{"compound": "a-InGaZnO4 cooled at a rate of 270 × 10¹² K/s", "system": "Ga atom (with a share of the trapped electrons; neighbours O at 1.89, 1.89 and 1.95 Å; nearest metal Zn at 2.53 Å; 1.45 Å from the defect) at an O vacancy (charge 0; the missing O was bonded to 1 In, 1 Ga and 2 Zn; nearest metals Ga at 1.5 Å, Zn at 1.8 Å, In at 2.3 Å, Zn at 2.6 Å and Ga at 3.4 Å)", "method": "HSE06 ΔSCF on r²SCAN geometries", "remark": "not checked against measurements; a learned potential made the glass; the structure isn't a minimum in HSE06; includes a lasting rearrangement of the glass", "Ga 2p chemical shift in binding energy, referenced to the average of all Ga sites in the defect-free film [eV]": -1.00}